compound; space group; system; functional; remark; result
Hf2Zr2O; P4/mmm; neutral Hf vacancy (12-fold site), 40-atom cell; BEEF-vdW; -; density of states within about 0.4 eV of the Fermi level 0.858 states/eV per atom
rhombohedral Pd₃Pt₃Rh; R3̄; neutral Pd_Pt center, 28-atom supercell; vdW-DF3-opt2; -; density of states within about 0.4 eV of the Fermi level 1.635 states/eV per atom
rhombohedral C₃NbTaW₂; R3m; B_C center (site 3 of 3), substituted fraction x = 1/12; DFT-PBEsol; -; density of states within about 0.4 eV of the Fermi level 0.421 states/eV per atom
orthorhombic Ni₂TeY₅; Fmmm; neutral Teᵢ center, 32-atom supercell; DFT-r2SCAN; -; density of states within about 0.4 eV of the Fermi level 0.814 states/eV per atom
tetragonal MnNi₅P; P4/mmm; neutral Niᵢ center, 28-atom supercell; r2SCAN+rVV10; doubtful; "density of states within about 0.4 eV of the Fermi level 0.609 states/eV per atom; spin polarisation near the Fermi level 10.98 %; net spin moment of the cell 17.35 μB; largest spin moment on one atom 3.814 μB"
CaIn2; P63/mmc; -; DFT-PBEsol; -; density of states within about 0.4 eV of the Fermi level 0.189 states/eV per atom
rhombohedral Si₂Sn₂Ti₆Zr; R3m; -; DFT (LDA); -; density of states within about 0.4 eV of the Fermi level 1.034 states/eV per atom
Ti2NbPd8; C2/m; -; v2-sregTM; -; density of states within about 0.4 eV of the Fermi level 0.584 states/eV per atom